transition-state theory on r2SCAN+rVV10 (no better than guessing on published processes) gives the initial uptake of MoCl5 after the inhibitor butanethiol (100 Pa; a layer with a one-molecule gap in each cell wherever it stays) on bare C54-TiSi2(001) surface relative to amorphous SiO2 (OH density 4.1 nm⁻²) (precursor at 10 Pa) (remark: this method missed its lab check on sticking probabilities; first steps on ideal surfaces, not a film's selectivity; one patch of a glass that a learned potential made; the slab has a lower form; this approach missed its lab check on selectivity; uptake on SiO2 may be too low; uptake on TiSi2(001) is rough) a log10(rate on TiSi2(001) / rate on SiO2) at 250 °C of 1.0.